DFT results

Compound	Space group	System	Method	Remark	Result
monoclinic ZrHf3S8	No. 12	-	PBE+D3(BJ)	-	shortest distance from Hf to its first shell of neighbours 2.532 Å; longest distance from Hf to its first shell of neighbours 2.538 Å
monoclinic HfMgSi2O7	No. 5	-	GGA-PBE	-	shortest distance from Hf to its first shell of neighbours 2.050 Å; longest distance from Hf to its first shell of neighbours 2.151 Å
monoclinic VTiHf2O8	No. 3	-	GGA-PBEsol	-	shortest distance from Hf to its first shell of neighbours 2.033 Å; longest distance from Hf to its first shell of neighbours 2.092 Å
HfGe2SiO8	Pm	-	GGA-PBEsol	-	shortest distance from Hf to its first shell of neighbours 2.011 Å; longest distance from Hf to its first shell of neighbours 2.103 Å
monoclinic ZrHf3Se8	No. 12	-	r²SCAN+D3(BJ)	-	shortest distance from Hf to its first shell of neighbours 2.662 Å; longest distance from Hf to its first shell of neighbours 2.665 Å
monoclinic NbTa2HfC4	No. 10	+3% [010]/[001] shear strain	r²SCAN	doubtful: a label or description may not fit the structure that was computed	shortest distance from Hf to its first shell of neighbours 2.261 Å; longest distance from Hf to its first shell of neighbours 2.299 Å
monoclinic Nb3Hf5	No. 6	-	LDA	-	shortest distance from Hf to its first shell of neighbours 2.743 Å; longest distance from Hf to its first shell of neighbours 3.140 Å
monoclinic Ta5HfC6	No. 12	-	GGA-PBE	-	shortest distance from Hf to its first shell of neighbours 2.279 Å; longest distance from Hf to its first shell of neighbours 2.283 Å
monoclinic TiZrHf2O8	No. 12	-	GGA-PBE	-	shortest distance from Hf to its first shell of neighbours 2.066 Å; longest distance from Hf to its first shell of neighbours 2.101 Å
monoclinic VTi2Hf2N5	No. 12	-	r²SCAN	-	shortest distance from Hf to its first shell of neighbours 2.112 Å; longest distance from Hf to its first shell of neighbours 2.281 Å
Hf5ZrN6	P2/m	-	GGA-PBEsol	-	shortest distance from Hf to its first shell of neighbours 2.218 Å; longest distance from Hf to its first shell of neighbours 2.261 Å
monoclinic ZrHfO4	No. 7	at 2.5 GPa	GGA-PBEsol	doubtful	shortest distance from Hf to its first shell of neighbours 2.048 Å; longest distance from Hf to its first shell of neighbours 2.207 Å
monoclinic PtHfS4	No. 10	-	r²SCAN+D3(BJ)	-	shortest distance from Hf to its first shell of neighbours 2.527 Å; longest distance from Hf to its first shell of neighbours 2.531 Å
monoclinic TiZrHf2Si4	No. 6	-	GGA-PBEsol	-	shortest distance from Hf to its first shell of neighbours 2.647 Å; longest distance from Hf to its first shell of neighbours 2.909 Å
monoclinic Ti5HfN6	No. 12	-	LDA	-	shortest distance from Hf to its first shell of neighbours 2.159 Å; longest distance from Hf to its first shell of neighbours 2.159 Å
monoclinic TaHfC2	No. 8	-	r²SCAN	-	shortest distance from Hf to its first shell of neighbours 2.266 Å; longest distance from Hf to its first shell of neighbours 2.304 Å
monoclinic SnHfCl8	No. 3	-	PBE+D3(BJ)	-	shortest distance from Hf to its first shell of neighbours 2.317 Å; longest distance from Hf to its first shell of neighbours 2.651 Å
HfTiO4	P21	-	GGA-PBEsol	-	shortest distance from Hf to its first shell of neighbours 2.025 Å; longest distance from Hf to its first shell of neighbours 2.192 Å
monoclinic Ta3Hf2C5	No. 12	-	GGA-PBE	-	shortest distance from Hf to its first shell of neighbours 2.276 Å; longest distance from Hf to its first shell of neighbours 2.304 Å
monoclinic Mo2TiHf	No. 10	-	GGA-PBEsol	-	shortest distance from Hf to its first shell of neighbours 2.730 Å; longest distance from Hf to its first shell of neighbours 3.221 Å
tetragonal Zr3HfO8	No. 111	(110) biaxial strain, ε = -2%	GGA-PBEsol	doubtful	shortest distance from Hf to its first shell of neighbours 2.019 Å; longest distance from Hf to its first shell of neighbours 2.039 Å; strain normal to the (110) plane 1.832 %
monoclinic Ti2ZrHfSi4	No. 6	-	GGA-PBE	-	shortest distance from Hf to its first shell of neighbours 2.668 Å; longest distance from Hf to its first shell of neighbours 2.841 Å
monoclinic Ti3HfO8	No. 12	-	r²SCAN	-	shortest distance from Hf to its first shell of neighbours 2.058 Å; longest distance from Hf to its first shell of neighbours 2.063 Å